DFT results

rhombohedral LaGaSe2 [R-3m, no. 166] by DFT-r2SCAN -> optical dielectric constant calculated with r2SCAN 8.19
cubic Nb6RuPd [Pm-3, no. 200], (100)-oriented surface by DFT-r2SCAN -> surface formation energy 2.59 J/m²
ScNiC2 [P4/nmm] by DFT-r2SCAN -> volumetric mass density 5.22 g/cm3, energy relative to competing phases 18 meV atom⁻¹, cohesive energy (E_coh) 6.34 eV per atom, DOS(EF) 0.42 per eV per atom
cubic Y3Ni6Cu2 [Im-3m, no. 229] by DFT-r2SCAN -> K0 115 GPa